an O vacancy with added H near the interface of amorphous SiO2 on amorphous InGaZnO4 (model 2), 6.6 Å into the amorphous InGaZnO4 from interface 1
functional: hybrid DFT (HSE06)
remark: one site in one model; one charge is only metastable; the passivant doesn't stay bonded at the defect; the defect moves or rebonds away from this site; an unsure charge correction; its depth differs with its charge; this method missed its lab check
E_t − E_v (+3/+2), a-InGaZnO4: 5.15 eV